Simulation summary

Formula; Space group; Functional; Remark; Energy of mixing from Ti6Ga2Se and Ti6In2Se in the Fm-3m structure [meV/atom]
Ga1 In1 Se1 Ti6; F-43m; revPBE0; doubtful: it includes the strain energy of another functional's geometry; 5.811